Calculated properties

Calculations on Al on Ca's site in Al2Ca [Fd-3m] with RPBE + dilute-defect thermodynamics with r²SCAN vibrations (remark: not checked against measurements) yield a log10 of the equilibrium concentration per lattice site at 400 °C (stoichiometric crystal) of -8.3, a log10 of the equilibrium concentration per lattice site at 400 °C (0.2 at.% excess Al) of -2.7 and a log10 of the equilibrium concentration per lattice site at 400 °C (0.2 at.% excess Ca) of -15.6.
Calculations on gaseous RhF(OH) (name: fluoro(hydroxo)rhodium) with PBE0-D3(BJ)//ωB97X-D3(BJ) (remark: not checked against measurements) yield a vertical ionization energy of 10.04 eV, an adiabatic ionization energy of 9.82 eV, a vertical electron affinity of 1.97 eV, an adiabatic electron affinity of 2.11 eV and an anion vertical detachment energy of 2.33 eV.
With transition-state theory on optB88-vdW//r²SCAN+rVV10, we obtain for the reaction B2H6 → B2H6* (in which its B-H bond parts) on amorphous Al2O3 with 7.2 OH per nm² (1.11 nm² cell, gas at 10 Pa) (remark: r2SCAN+rVV10 missed its lab check on sticking probabilities; one patch of a glass that a learned potential made; other bonds change too; the slab has a lower form; with estimated vibrations) a log10 of the reverse rate constant in s⁻¹ (250 °C) of 4.5.
With HSE06 on r²SCAN geometries, we obtain for an O atom (bonded to 1 In and 3 Zn; 3.19 Å from the defect) at an O vacancy holding two H (charge +2; as one H on metal and a hydroxyl; the missing O was bonded to 2 In and 2 Ga; nearest metals Ga at 1.8 Å, Ga at 2.2 Å, In at 2.4 Å, In at 2.5 Å and Zn at 3.5 Å) in amorphous In-Ga-Zn oxide (In:Ga:Zn = 4:2:3) (remark: such values missed their lab check; a learned potential made the glass) a quadrupole coupling C_Q of ¹⁷O of -2.06 MHz.
With DFT (LDA), we obtain for polar orthorhombic (Pca21) HfO$_{2}$ with Ba on 6.25% of the cation sites and compensating vacancies on 3.12% of the O sites ((001) film, 0% biaxial strain, Hf$_{30}$Ba$_{2}$O$_{62}$ SQS cell, single domain, axis 1 = long axis, axis 3 ∥ P (fluorite reference)) (remark: not checked against measurements) a piezoelectric constant d33,f of a clamped film (along its normal) of -4.70 pm/V.
With r²SCAN+rVV10, we obtain for a surface Rh atom (bonded to 9 Rh, and to Br of the adsorbate; level with the adsorbate-free surface's top heavy atom; one of 3 alike) beside adsorbed atomic Br on Rh(111) (clean surface) (θ = 1.01 nm⁻²) a shortest bond length Rh-Rh of 2.62 Å, a longest bond length Rh-Rh of 2.77 Å and a bond length Rh-Br (to the adsorbate) of 2.53 Å.
With spin-polarized r²SCAN+rVV10 on geometries relaxed without spin, we obtain for a shorted Hf$_{0.5}$Zr$_{0.5}$O$_{2}$-based FeCAP (Pca21 phase, (111) orientation) with Cr(111) electrodes (single-domain ordered-alloy slab with 6 cation planes, bcc chromium strained to fit it, atomically abrupt interfaces, polarization measured from the cubic fluorite structure) (remark: the same calculation in r2SCAN+rVV10 missed its lab check; the electrode is strained by up to 6.0%; sensitive to spin; includes any change in the interface's bonding) a change in the electron barrier on polarization switching (pointing away from the electrode minus toward it) of -0.54 eV.
Calculations on Si on Zn's site in zinc-blende ZnSe [F-43m] with DFT (r2SCAN) yield a distance from the Si atom to its nearest neighbour, Se (charge +2) of 2.32 Å and a displacement of the Si atom from the lattice site (charge +2) of 0.00 Å.